Computed values

Calculations on Hf on C's site in 4H-SiC (space group P63mc) (4H polytype, hexagonal (h) C site, neutral, Hf relaxed off the site, like an interstitial beside a vacancy, 1e20 defects/cm³, 300 K, relaxation-time approximation) with r2SCAN + T-matrix and Boltzmann transport (remark: this method missed its lab check) yield a ν at 50% cumulative κ_L of 3.9 THz and a mean free path below which phonons carry 50% of the heat of 160 nm.